Calculated properties

When Ti₃N₂ [P-3m1, trigonal] is calculated with DFT-r2SCAN, the product of resistivity and electron mean free path along the least favourable axis is 12.4 ×10⁻¹⁶ Ω m² and the degree of spin polarization of the current is 6 %.
We ran DFT-r2SCAN on AgPd₃Ti₂ [P4/mmm, tetragonal] and found that its product of resistivity and electron mean free path along the least favourable axis is 13.9 ×10⁻¹⁶ Ω m².
When Sc₄SeS₄ [C2/m, monoclinic] is calculated with DFT-r2SCAN, the product of resistivity and electron mean free path along the least favourable axis is 24.7 ×10⁻¹⁶ Ω m².
When Ga₃PtCa₃Si₂ [P-62m, hexagonal] is calculated with DFT-r2SCAN, the product of resistivity and electron mean free path along the least favourable axis is 32.8 ×10⁻¹⁶ Ω m².
We ran DFT-r2SCAN on PdTiHf₂ [P4/mmm, tetragonal] and found that its product of resistivity and electron mean free path along the least favourable axis is 16.8 ×10⁻¹⁶ Ω m².
When La2RhGa4Sn2 [I4/mmm] is calculated with DFT-r2SCAN, the product of resistivity and electron mean free path along the least favourable axis is 20.5 ×10⁻¹⁶ Ω m².
When CaNi2Ga5 [Immm] is calculated with DFT-r2SCAN, the product of resistivity and electron mean free path along the least favourable axis is 20.1 ×10⁻¹⁶ Ω m².
When PtLi₂P₂ [P4/mbm, tetragonal] is calculated with DFT-r2SCAN, the product of resistivity and electron mean free path along the least favourable axis is 35.8 ×10⁻¹⁶ Ω m².
We ran DFT-r2SCAN on Sn₃Pd₂Mg₃ [Cmcm, orthorhombic] and found that its product of resistivity and electron mean free path along the least favourable axis is 26.5 ×10⁻¹⁶ Ω m².
We ran DFT-r2SCAN on AgSrGe [P-6m2, hexagonal] and found that its product of resistivity and electron mean free path along the least favourable axis is 27.6 ×10⁻¹⁶ Ω m².
We ran DFT-r2SCAN on BiZnSr₂N [P4/mmm, tetragonal] and found that its product of resistivity and electron mean free path along the least favourable axis is 94.7 ×10⁻¹⁶ Ω m².
When GaTi₆P₂ [P-62m, hexagonal] is calculated with DFT-r2SCAN, the product of resistivity and electron mean free path along the least favourable axis is 47.8 ×10⁻¹⁶ Ω m².
We ran DFT-r2SCAN on InPt₂Ge [Pmmn, orthorhombic] and found that its product of resistivity and electron mean free path along the least favourable axis is 16.7 ×10⁻¹⁶ Ω m².
When Cu₈Ir [I4/mmm, tetragonal] is calculated with DFT-r2SCAN, the product of resistivity and electron mean free path along the least favourable axis is 9.99 ×10⁻¹⁶ Ω m².
We ran DFT-r2SCAN on SrCuAlSi2 [I-4m2] and found that its product of resistivity and electron mean free path along the least favourable axis is 37.3 ×10⁻¹⁶ Ω m².
When Au₂Pd₄Sr [I4/mmm, tetragonal] is calculated with DFT-r2SCAN, the product of resistivity and electron mean free path along the least favourable axis is 26.0 ×10⁻¹⁶ Ω m².